BiScTe<sub>3</sub> [P4/nmm] / r²SCAN+rVV10 / volume: 29.8 Å³ per atom
BiMoO<sub>4</sub> [I-4m2] / r²SCAN+rVV10 (remark: the magnetic order is undecided) / site magnetic moment (max.): 0.48 μB / saturation magnetic polarisation J<sub>s</sub>: 0.00 T / abs(P(E<sub>F</sub>)): 0.00 % / energy of the lowest non-ferromagnetic order relative to the ferromagnetic state: 0.0 meV per magnetic atom
CaMg<sub>2</sub>Te<sub>3</sub> [Imm2], spin-paired calculation / r2SCAN / ρ<sub>calc</sub>: 3.80 g/cc / cohesive energy: 3.23 eV atom⁻¹
TaCoRu<sub>2</sub> [P4/mmm] / r2SCAN / volume: 14.2 Å³ per atom
In<sub>2</sub>SiO<sub>3</sub> [Pnma] / PET-MAD, harmonic, on a structure that the potential relaxed and DFT didn't / lowest zone-center optical phonon frequency (MLIP, imaginary shown as negative): 3 cm-1 / ω<sub>max</sub>(Γ) (MLIP, no LO-TO splitting): 1057 cm-1 / lowest vibrational wavenumber among modes that double the unit cell (machine-learned force field, negative when imaginary): -8 cm-1 / highest phonon frequency from a machine-learned interatomic potential: 1066 cm-1
LiBiSe<sub>2</sub> [Fd-3m] / HSE06 / computed VBM–CBM gap: 2.09 eV
CrNi2Ga2 [P2/m] / r2SCAN / E<sub>form</sub>: -0.29 eV atom⁻¹
SrNi2C2 [C2] / r2SCAN / ρ<sub>calc</sub>: 5.36 g/cc / ΔE vs. competing phases: 41 meV/atom / cohesive energy: 5.37 eV atom⁻¹ / DOS at E<sub>F</sub>: 0.32 per eV per atom
NbV5In2 [P-4m2] / r2SCAN / volume: 16.6 Å³ per atom
FeAlO<sub>3</sub> [R3c] / r2SCAN / site magnetic moment (max.): 3.77 μB / saturation magnetic polarisation J<sub>s</sub>: 0.00 T / energy of the lowest non-ferromagnetic order relative to the ferromagnetic state: -213 meV per magnetic atom; vs measured: FeAlO3 (orthorhombic, Pna21): saturation moment per atom = 0.08 μB (powder, approximate, spontaneous magnetization per Fe)
YAuF6 [C2/m, monoclinic] / r2SCAN / ρ<sub>calc</sub>: 5.12 g/cc / ΔE vs. competing phases: 53 meV/atom / cohesive energy: 4.38 eV atom⁻¹
CoTiW2S6 [Cmcm] / r²SCAN+rVV10 / computed VBM–CBM gap: 0.00 eV
AuHfTiO<sub>5</sub> [P2/m] / r²SCAN+U / E<sub>form</sub>: -2.69 eV atom⁻¹
SrCo2NbN3 [P1] / r2SCAN / site magnetic moment (max.): 1.81 μB / saturation magnetic polarisation J<sub>s</sub>: 0.26 T / abs(P(E<sub>F</sub>)): 16 % / energy of the lowest non-ferromagnetic order relative to the ferromagnetic state: -35.7 meV per magnetic atom
K<sub>4</sub>(S<sub>2</sub>)(CO<sub>3</sub>) [P-6m2] / r2SCAN / bulk modulus B: 22 GPa
PbZnO<sub>3</sub> [R-3] / HSE06 / computed VBM–CBM gap: 1.39 eV